First-principles data

r2SCAN run on TlAgSiSe₄ [I-4] (remark: doubtful) finished: hole mass (harmonic mean over directions) = 0.406 m_e
MGGAC run on Sn4SiS4Se6 [P3m1] finished: hole mass (harmonic mean over directions) = 0.651 m_e
r2SCAN run on HgPbTeSe [Cm] finished: hole mass (harmonic mean over directions) = 0.496 m_e
PBEsol run on InBa₃O₄F [I4/mcm] (remark: doubtful) finished: hole mass (harmonic mean over directions) = 2.278 m_e
HSE06 run on Li₃AsO₄ [I-42m] (remark: doubtful) finished: hole mass (harmonic mean over directions) = 5.968 m_e
MS2 run on Al₃In₂As₃Sb₂ [Imm2] finished: hole mass (harmonic mean over directions) = 0.179 m_e
r2SCAN run on In₂Ag₃LiCl₆ [C2] finished: hole mass (harmonic mean over directions) = 1.232 m_e, highest zone-centre vibration of the computed cell = 305.5 cm⁻¹
PBEsol+D3(BJ) run on ZnMgSeTe [Cc] finished: hole mass (harmonic mean over directions) = 0.356 m_e